First-principles data

GeMn4Si [P2/m] by r²SCAN => modulus of rigidity 53 GPa, modulus of elasticity in tension 132 GPa
TaSeS2 [P21/m] by r2SCAN+D4 => modulus of rigidity 32 GPa, modulus of elasticity in tension 80 GPa
Ge10Hg [P6/mmm] by r2SCAN+rVV10 => modulus of rigidity 45 GPa, modulus of elasticity in tension 109 GPa
Sc2N [R-3m] by r²SCAN => modulus of rigidity 56 GPa, modulus of elasticity in tension 143 GPa
AlIrY6 [Pmc21] by r²SCAN => modulus of rigidity 22 GPa, modulus of elasticity in tension 58 GPa
In3Hf6N4 [P-6m2] by r²SCAN => modulus of rigidity 82 GPa, modulus of elasticity in tension 209 GPa
CsCoZr3SiS3 [R-3m] by r²SCAN => modulus of rigidity 46 GPa, modulus of elasticity in tension 118 GPa
Fe8Co11Ge4 [P-42m] by r²SCAN => modulus of rigidity 105 GPa, modulus of elasticity in tension 268 GPa